Simulation summary

We ran r²SCAN on phenakite-type Li₂BeF₄ and found that its wavenumber of the highest-lying longitudinal polar phonon is 920 cm^-1.
When olivine-type Ca₂GeS₄ is calculated with r2SCAN and r2SCAN+rVV10, the wavenumber of the highest-lying longitudinal polar phonon is 439 cm^-1.
We ran r2SCAN+U and PBEsol+U on Ni1 O4 Sn1 Zn1 [Imma, #74] and found that its wavenumber of the highest-lying longitudinal polar phonon is 667 cm^-1.
When B1 Cs1 O11 P2 Zn4 [P2₁/m, #11] is calculated with r²SCAN, the wavenumber of the highest-lying longitudinal polar phonon is 1326 cm^-1.